First-principles data

Task: estimate the SOGGA result for the monoclinic Pd7Ni5 (100) surface in C2/m (slab thickness = 10.9 Å).
Answer: density of states within about 0.2 eV of the Fermi level 1.647 states/eV per atom, spin polarisation near the Fermi level -70.22 % and largest spin moment on one atom 0.887 μB

Task: estimate the DFT (r2SCAN) result for a neutral vacancy on the O sublattice (site 5 of 7) in rhombohedral MgZn6O7 in R3m (42-atom supercell).
Answer: mean outward shift of the defect site's first shell of neighbours -0.204 Å and largest shift of a host atom 0.297 Å

Task: estimate the BEEF-vdW result for the orthorhombic Cs2HgClBr3 (100) surface in Immm (slab thickness = 8.2 Å).
Answer: ionization energy 5.4 eV

Q: What does DFT (PBEsol) give for orthorhombic SrCe2Au6Ge6 in Fmmm?
A: The energy of formation is -0.5 eV/atom.

Task: estimate the DFT (PBEsol) result for trigonal Ir2Co3Ag in P3m1.
Answer: elastic constant C13 123.0 GPa, elastic constant C33 367.3 GPa, elastic constant C44 63.29 GPa, largest spin moment on one atom 1.801 μB, Poisson's ratio (Hill average) 0.316 and longitudinal speed of sound in a polycrystal 5.037 km/s

Q: What does HSE12s give for the orthorhombic Mg3Pd3Ga2 (001) surface in Cmcm (slab thickness = 13.1 Å)?
A: The computed band gap is 0.0 eV.

Task: estimate the DFT (r2SCAN) result for monoclinic Si2GeC3 in Cm.
Answer: hole mass (harmonic mean over directions) 0.600 m_e and energy of mixing from SiC and GeC in the P63mc structure 7.205 meV/atom

Q: What does DFT (PBEsol) give for tetragonal YAuBi2 in P4/nmm?
A: The lattice constant a is 4.622 Å, the lattice constant c is 9.446 Å, the density is 11.58 g/cm³, the mean distance to the nearest neighbour is 3.094 Å and the shortest distance between two atoms is 2.977 Å.

Task: estimate the DFT (r2SCAN) result for a neutral Au interstitial in trigonal Mg3Y3PdAuCu in P3 (27-atom supercell).
Answer: density of states within about 0.4 eV of the Fermi level 0.671 states/eV per atom

Task: estimate the rev-vdW-DF2 result for tetragonal HfZrTa2Si2 in I4mm.
Answer: density of states within about 0.2 eV of the Fermi level 0.497 states/eV per atom

Q: What does DFT (r2SCAN) give for BaCa2Ti3F18 in Immm?
A: The computed band gap is 5.1 eV.

Q: What does hybrid DFT (HSE06) give for L12 TaIr3?
A: The density of states within about 0.4 eV of the Fermi level is 0.224 states/eV per atom.

Q: What does GAM give for a neutral I-on-Ru antisite in RuI3 in P63/mcm (24-atom cell, I-rich) (remark: doubtful: it includes the strain energy of another functional's geometry)?
A: The defect formation energy is 1.7 eV.

Q: What does vdW-DF3-opt2 give for the orthorhombic HfSn2GeO8 (100) surface in Cmmm (slab thickness = 9.9 Å)?
A: The ionization energy is 7.2 eV.

Task: estimate the optB88-vdW result for a Pb substitutional on Sn in cubic CuSn2 in Fm-3m (1 of 16 replaced) (remark: doubtful: it includes the strain energy of another functional's geometry).
Answer: substitution energy 0.1 eV

Q: What does r2SCAN+rVV10 give for a P substitutional on N (site 6 of 6) in trigonal Sc3GaAl2N6 in P3m1 (1 of 18 replaced)?
A: The computed widest gap near the Fermi level is 2.859 eV and the computed gap between filled and empty levels is 2.859 eV.

Q: What does PBEsol+DMFT give for tetragonal MnCoGa2 in P4/mmm?
A: The largest lasting moment of a d shell in the paramagnet is 2.387 μB and the largest instantaneous moment of a d shell is 2.862 μB.

Q: What does DFT-LDA give for orthorhombic Zr2Ag2InSn3 in Fmmm?
A: The computed band gap is 0.0 eV.

Q: What does HISS give for a Br substitutional on Se in tetragonal V2Se in P4/nmm (1 of 8 replaced)?
A: The density of states within about 0.4 eV of the Fermi level is 0.537 states/eV per atom.

Task: estimate the PET-OMAD-S (machine-learned potential) result for Al substituting for Si in La2Ru2GeSi in P4mm (1 in 4).
Answer: substitution energy 1.0 eV

Task: estimate the hybrid DFT (HSE06) result for a Ge substitutional on Au in L10 AuCu (with 6.25% germanium) (remark: doubtful: it relaxed to a cell whose proportions differ from the given one's by over 8%).
Answer: density of states within about 0.4 eV of the Fermi level 0.232 states/eV per atom

Q: What does DFT-LDA give for the rhombohedral CaCu2Si (11-20) surface in R-3m (slab thickness = 4.1 Å)?
A: The density of states within about 0.2 eV of the Fermi level is 0.369 states/eV per atom.

Q: What does PBEsol+DMFT give for cubic Co2Al3Si in Fd-3m?
A: The largest lasting moment of a d shell in the paramagnet is 0.059 μB and the largest instantaneous moment of a d shell is 1.311 μB.

Task: estimate the DFT (r2SCAN) result for tetragonal Ta2NiPtSi2 in P-4m2.
Answer: density 11.40 g/cm³, mean distance to the nearest neighbour 2.464 Å, mean distance from Pt to its 8 nearest neighbours 2.587 Å and mean distance from Ni to its 8 nearest neighbours 2.446 Å

Q: What does r2SCAN+SOC give for the hexagonal FeGa2Al6 (10-10) surface in P-62m (slab thickness = 12.1 Å)?
A: The surface energy is 0.9 J/m2.

Task: estimate the DFT (PBEsol) result for the (11-20) surface of MgBe2Zn2S5 in R3m (7.3 Å film).
Answer: surface energy 0.5 J/m2

Task: estimate the MGGAC result for the trigonal TaTi2SiC4 (11-20) surface in P3m1 (slab thickness = 8.2 Å).
Answer: density of states within about 0.2 eV of the Fermi level 0.191 states/eV per atom

Task: estimate the hybrid DFT (HSE06) result for rhombohedral CoAgCu2 in R3m.
Answer: computed band gap 0.0 eV

Task: estimate the hybrid DFT (HSE06) result for the orthorhombic Au4InSn2 (010) surface in Pbam (slab thickness = 10.4 Å).
Answer: computed band gap 0.0 eV

Task: estimate the hybrid DFT (HSE06) result for the orthorhombic BaCu2Se2 (001) surface in Pnma (slab thickness = 10.6 Å) (remark: doubtful: it includes the strain energy of another functional's geometry).
Answer: surface energy 0.6 J/m2

Task: estimate the DFT-LDA result for cubic NaBaSrO6I in F-43m.
Answer: mean electron mass 0.48 m_e

Task: estimate the DFT (r2SCAN) result for a neutral Cu-on-In antisite defect in orthorhombic Cu2InAlO4 in Pmma (32-atom supercell).
Answer: mean outward shift of the defect site's first shell of neighbours -0.048 Å and largest shift of a host atom 0.107 Å